[r2SCAN+rVV10] uncovered (111) face of rhodium, C atom (in C8H13Pt; bonded to 3 C and Pt) of the adsorbed product of the step Pt(MeCp)Me3 → Pt(MeCp)Me2* + Me*, adsorbate coverage of 1.01 per nm² (remark: the product may have lower forms): shortest C–C bond length = 1.42 Å, maximum bond distance r_max(C–C) = 1.48 Å, interatomic distance between bonded C and Pt atoms = 2.38 Å, height along the surface normal, measured from the adsorbate-free slab's topmost heavy atom = 4.1 Å
[r2SCAN+rVV10] bare anatase-phase TiO2 (101) substrate, C atom (bonded to 2 C and N) of intact adsorbed aniline, adsorbate coverage of 0.86 per nm²: shortest C–C bond length = 1.39 Å, maximum bond distance r_max(C–C) = 1.40 Å, interatomic distance between bonded C and N atoms = 1.43 Å, height along the surface normal, measured from the adsorbate-free slab's topmost heavy atom = 2.0 Å
[r2SCAN+rVV10] bare (100) face of diamond, reconstructed 2×1 with symmetric dimers, surface C atom (bonded to 3 C, and to C of the adsorbate; 0.1 Å above the adsorbate-free surface's top heavy atom; one of 4 alike) beside intact adsorbed pyridine, adsorbate coverage of 0.99 per nm²: shortest C–C bond length = 1.52 Å, maximum bond distance r_max(C–C) = 1.59 Å, carbon–carbon bond length to the adsorbed species = 1.56 Å